Zn2Hg4Se2STe3 (Pm) / DFT-PBE (remark: doubtful: it includes the strain energy of another functional's geometry) / E_mix (ref. Hg4Zn2Se3Te3 and Hg4Zn2S3Te3, both Pm): -0.762 meV per atom